DFT results

## In2GaAs3 (Imm2), (100) surface plane, 8.4 Å slab
GGA-PBEsol results
specific surface energy: 0.56 J m-2

## InAlAsSb (P3m1), (11-20) surface plane, 8.6 Å slab
DFT-LDA results
remark: doubtful: it includes the strain energy of another functional's geometry
specific surface energy: 0.62 J m-2

## In2S2Se (C2), (100) surface plane, 9.9 Å slab
PET-OMat-S (machine-learned potential) results
specific surface energy: 0.21 J m-2

## TlIn (R-3m), (11-20) surface plane, 10.4 Å slab
GGA-PBEsol results
remark: doubtful: it includes the strain energy of another functional's geometry
specific surface energy: 0.42 J m-2

## ScAl2P3 (P-6m2), (11-20) surface plane, 3.6 Å slab
GGA-PBEsol results
specific surface energy: 0.78 J m-2

## Al (Fm-3m), (001) surface, 22.2 Å film
EAM (force field) results
specific surface energy: 0.94 J m-2
measured: Al (Fm-3m): mean surface energy 1.14 J/m² (at 23-32% of melting temperature, possibly oxidized surface, void annealing)

## HfZrO4 (P21/m), (001) surface, 21.4 Å film
revPBE results
remark: doubtful: it includes the strain energy of another functional's geometry
specific surface energy: 1.32 J m-2

## Ge2N2O (Cmc2_1), (010) surface plane, 5.8 Å slab
GGA-PBE results
specific surface energy: 1.44 J m-2

## Fe2CoAl (P4/mmm), (110) surface plane, 3.8 Å slab
MACE-MPA-0 (machine-learned potential) results
specific surface energy: 1.90 J m-2

## WTi5C6 (C2/m), (100) surface, 6.4 Å film
SevenNet-l3i5 (machine-learned potential) results
specific surface energy: 1.86 J m-2

## BaPd2SbBi (Pmm2), (010) surface plane, 12.2 Å slab
SevenNet-0 (machine-learned potential) results
specific surface energy: 0.43 J m-2

## Ga2InPAs2 (I-4m2), (100) surface, 8.1 Å film
GGA-PBEsol results
specific surface energy: 0.64 J m-2

## NbNiAl2 (I-4m2), (100) surface plane, 5.7 Å slab
GGA-PBEsol results
specific surface energy: 2.09 J m-2

## In (Im-3m), (110) surface plane, 5.4 Å slab
DFT-LDA results
specific surface energy: 0.48 J m-2
measured: In (I4/mmm): mean surface energy 0.63 J/m² (generally measured just below melting point)

## GaAl4PSb4 (R3m), (11-20) surface plane, 4.3 Å slab
GGA-PBEsol results
specific surface energy: 0.51 J m-2

## CsCl (Pm-3m), (110) surface, 16.8 Å film
PET-OMat-S (machine-learned potential) results
specific surface energy: 0.14 J m-2

## rhombohedral In2O3, (0001) surface plane, 4.9 Å slab
r²SCAN+rVV10 results
remark: doubtful: it includes the strain energy of another functional's geometry
specific surface energy: 1.51 J m-2

## Cd5S2Se2Te (Imm2), (100) surface, 6.4 Å film
PET-OMAD-S (machine-learned potential) results
specific surface energy: 0.36 J m-2

## ScAu3 (P6_3/mmc), (0001) surface plane, 4.8 Å slab
GGA-PBEsol results
remark: doubtful: it includes the strain energy of another functional's geometry
specific surface energy: 1.21 J m-2

## TiVGeSi3 (C2), (100) surface plane, 4.2 Å slab
MACE-MPA-0 (machine-learned potential) results
specific surface energy: 1.44 J m-2

## wurtzite ZnTe (P63mc), (11-20) surface, 8.5 Å film
GGA-PBE results
remark: doubtful: it includes the strain energy of another functional's geometry
specific surface energy: 0.19 J m-2
measured: ZnTe (F-43m): surface energy 0.56 J/m² ((110) face, fracture energy, fracture experiments)

## TaVO5 (P2_1/m), (010) surface plane, 9.3 Å slab
PBE+U results
remark: doubtful: it includes the strain energy of another functional's geometry
specific surface energy: 0.69 J m-2

## chalcopyrite CdGeAs2, (110) surface plane, 8.4 Å slab
r²SCAN results
specific surface energy: 0.57 J m-2

## Ru2NiSi6 (Immm), (100) surface plane, 5.8 Å slab
GGA-PBEsol results
remark: doubtful: it includes the strain energy of another functional's geometry
specific surface energy: 1.51 J m-2